DFT results

1. Mg₂Ni₃B (space group #166), neutral Bᵢ, 24-atom cell: r2SCAN meta-GGA density of states within about 0.4 eV of the Fermi level 0.389 states/eV per atom
2. HfSn2S3Se3 (space group R3), sheet, 1 layer: HSEsol computed band gap 1.15 eV